Computed values

| Formula | Space group | Functional | Remark | Formation energy [eV/atom] |
|---|---|---|---|---|
| AgGaGeO4 | I-4 | DFT (LDA) | doubtful: it includes the strain energy of another functional's geometry | -1.57 |
| CsGaTe2 | P-1, #2 | PET-OMAD-S (machine-learned potential) | doubtful | -0.70 |
| PtAu2In | I-4m2, #119 | SevenNet-0 (machine-learned potential) | - | -0.21 |
| SrGa2Te4 | I422, #97 | DFT-PBEsol | - | -0.71 |
| Ba2IrZnN | P4/mmm | MACE-MPA-0 (machine-learned potential) | - | -0.33 |
| ScMo2Si2 | P4/mbm | r2SCAN+SOC | - | -0.50 |
| Pb6MgSe7 | I4/mmm, #139 | DFT-HSE06 | - | -0.69 |
| La2Rh | P-3m1, #164 | vdW-DF | - | -0.60 |